Simulation summary

r2SCAN+rVV10 gives As2BaMg2 (Fddd) an average net Bader charge per Ba atom of 1.37 e, an average net Bader charge per Mg atom of 1.58 e and an average net Bader charge per As atom of -2.27 e. r2SCAN+rVV10 gives Fr4PtO4 (I4/m) an average net Bader charge per Fr atom of 0.83 e, an average net Bader charge per Pt atom of 1.15 e and an average net Bader charge per O atom of -1.12 e. r2SCAN predicts that Ag2BiSe4Sn (R3m) has an average net Bader charge per Ag atom of 0.41 e, an average net Bader charge per Bi atom of 1.07 e, an average net Bader charge per Sn atom of 0.96 e and an average net Bader charge per Se atom of -0.71 e. r2SCAN predicts that NiSc3Zn (Cmcm) has an average net Bader charge per Sc atom of 1.19 e, an average net Bader charge per Ni atom of -1.87 e and an average net Bader charge per Zn atom of -1.53 e. r2SCAN+rVV10 predicts that La6PSe5 (C2/m) has an average net Bader charge per La atom of 1.57 e, an average net Bader charge per P atom of -1.97 e and an average net Bader charge per Se atom of -1.49 e. r2SCAN gives Sc2MgCSb (P4/mmm) an average net Bader charge per Sc atom of 1.56 e, an average net Bader charge per Mg atom of 1.61 e, an average net Bader charge per C atom of -2.58 e and an average net Bader charge per Sb atom of -2.15 e. r2SCAN+rVV10 predicts that Ba2CuZn (P63/mmc) has an average net Bader charge per Ba atom of 0.74 e, an average net Bader charge per Cu atom of -0.82 e and an average net Bader charge per Zn atom of -0.66 e. r2SCAN gives B2Co13Y3 (P6/mmm) an average net Bader charge per Y atom of 1.67 e, an average net Bader charge per Co atom of -0.30 e and an average net Bader charge per B atom of -0.52 e.